Compound  System  Functional  Remark  ΔE of dissociation at 0 K [eV]
gas-phase dissociation Et2S2⁺ → CH3CH2SS + C2H5⁺  parent molecule: diethyl disulfide  ωB97M-V//ωB97X-D3(BJ)  not checked against measurements  2.65
gas-phase dissociation Ge(NHMe)(NEtMe)⁺ → Ge(NEtMe)⁺ + NHMe  -  ωB97M-V//ωB97X-D3(BJ)  not checked against measurements  2.02
the gas-phase dissociation HNEtMe⁺ → CH3NHCHCH3 + H⁺  parent molecule: ethylmethylamine  ωB97M-V//ωB97X-D3(BJ)  not checked against measurements  9.21
gas-phase dissociation MoO2(acac)⁻ → MoO(acac)⁻ + O  acac: acetylacetonato  ωB97M-V//ωB97X-D3(BJ)  not checked against measurements; a ground state's spin is unsure; spin-contaminated  6.70
gas-phase reaction RuF2Cl2⁻ → RuF2Cl⁻ + Cl  -  ωB97M-V//ωB97X-D3(BJ)  not checked against measurements  3.52
the gas-phase dissociation SiFBr⁻ → SiF + Br⁻  -  ωB97M-V//ωB97X-D3(BJ)  not checked against measurements  1.53
GeH$_3$ neutral loss (Zr(GeH$_3$)Cl$_3$⁻ → ZrCl$_3$⁻, gas phase)  -  ωB97M-V//ωB97X-D3(BJ)  not checked against measurements; a ground state's spin is unsure  2.78
the gas-phase dissociation InBr3(NHMe2)⁻ → InBr2(NHMe2) + Br⁻  -  ωB97M-V//ωB97X-D3(BJ)  not checked against measurements  1.76